DFT results

When FePd2Zn [I4/mmm, #139] (spins parallel) is calculated with DFT-PBEsol, the DOS within ~0.4 eV of E_F is 0.779 states/eV per atom, the spin polarisation of the electronic states near the Fermi level is -71.40 % and the maximum spin magnetic moment on a single atom is 3.088 μB.
When YIn3AlN5 [Imm2, #44] (on the lattice of ScIn3AlN5) is calculated with mTASK, the conduction-band effective mass is 0.18 m_0.